- Ba2NpO3N [Immm]: r2SCAN shifted to the HSE06 gap index of refraction along a at a wavelength of 589 nm 2.38, n (E ∥ b, λ = 589 nm) 2.07, real part of the refractive index for E ∥ c at 589 nm 2.10
- La4Ag3Sn [I4/mmm], Mössbauer signal from 119Sn nuclei: r²SCAN Sn IS vs. CaSnO3 or SnO2 1.94 mm/s, nuclear quadrupole splitting of Sn 0.16 mm/s, zz component of the Sn electric-field-gradient tensor in its principal axis system -1.95 ×10²¹ V/m², EFG asymmetry parameter η at the Sn site 0.00
- RbUSe2 [P63/mmc]: r2SCAN+rVV10 ΔHf -1.61 eV per atom
- Ca3Pt3Al [Cmcm]: r²SCAN volume-normalized absorption cross section of a small nanosphere in water (400–700 nm) 29 μm²/μm³, volume-normalized absorption cross section of a small nanosphere in water (700–1350 nm) 6.2 μm²/μm³
- Y2CuO4 [I4/mmm]: r²SCAN slope of Eg versus pressure 1.5 meV/GPa, calculated dE_g/d ln V -0.24 eV, calculated dE_g^dir/d ln V -0.59 eV, d ln M/d ln V 0.18, K 157 GPa
- PuRh3C [Pm-3m]: r²SCAN modulus of the Pu atomic spin moment with SO coupling 4.45 Bohr magnetons, total spin magnetization with SOC 4.68 μB per formula unit
- Cr3Fe3GeAs2 [P-62m]: r2SCAN+SOC anisotropy constant K -1.27 MJ/m³, E_MCA -0.17 meV per magnetic atom, spin contribution to the magnetization 0.41 T
- CsTbZnTeSe2 [Cmcm]: r2SCAN+rVV10 (remark: 4f levels left out) calculated direct band gap 2.33 eV, calculated SOC-corrected band gap 2.09 eV, calculated SOC-corrected minimum direct gap 2.15 eV
- V6MnRu [Amm2]: r²SCAN average Bader volume per V atom 11.4 Å³, average Bader volume per Mn atom 14.8 Å³, average Bader volume per Ru atom 19.6 Å³
- Sc4NiPt2 [R-3m]: r²SCAN volume-normalized absorption cross section of a small nanosphere in water (400–700 nm) 21 μm²/μm³, volume-normalized absorption cross section of a small nanosphere in water (700–1350 nm) 6.3 μm²/μm³
- IrCuZn2 [P4/mmm]: r²SCAN worst-axis resistivity scaling figure of merit ρ0 × λ 16.7 ×10⁻¹⁶ Ω m²
- V5FeRu6 [Cmmm]: r²SCAN density of states at the Fermi energy 0.89 per eV per atom